DFT results

With r²SCAN, we obtain for Li2MoO4 (space group R-3) a magnetization M of 0.00 μB/atom.

Calculations on Tl2Zn3Se4 (space group P-4m2) with r2SCAN+rVV10 yield a magnetization M of 0.00 μB/atom.

Calculations on tetragonal NbO6Re (space group P4) with r2SCAN+rVV10 yield a magnetization M of 0.00 μB/atom.

Calculations on Y2Fe2Br (space group P-6m2) with GGA-PBE yield a magnetization M of 0.39 μB/atom.

With r²SCAN, we obtain for AcAuSb (space group P63/mmc) a magnetization M of 0.00 μB/atom.

With r2SCAN+rVV10, we obtain for tetragonal Ba3Nb8O13 (space group I4/mmm) a magnetization M of 0.00 μB/atom.

Calculations on tetragonal Au2Si2Sr (space group I4/mmm) with GGA-PBE yield a magnetization M of 0.00 μB/atom.

Calculations on PbGeO3 (space group R-3) with r2SCAN+rVV10 yield a magnetization M of 0.00 μB/atom.

Calculations on tetragonal ordered K0.4Na1.6O (space group I4/m) with r²SCAN yield a magnetization M of 0.00 μB/atom.

Calculations on triclinic Al3Na3O16P4 (space group P-1) with r²SCAN yield a magnetization M of 0.00 μB/atom.

Calculations on tetragonal AlH2Rh2 (space group I4/mmm) with GGA-PBE yield a magnetization M of 0.00 μB/atom.

Calculations on CsPb2Cl5 (space group Cmmm) with r2SCAN+rVV10 yield a magnetization M of 0.00 μB/atom.

With GGA-PBE, we obtain for beta-thorium diarsenide a magnetization M of 0.00 μB/atom.

With r²SCAN, we obtain for rhombohedral CuLaO3 a magnetization M of 0.00 μB/atom.

Calculations on cubic barium fluoride (space group Fm-3m) with r²SCAN yield a magnetization M of 0.00 μB/atom.

Calculations on cubic PdTl2 (space group Fm-3m) with r2SCAN+rVV10 yield a magnetization M of 0.00 μB/atom.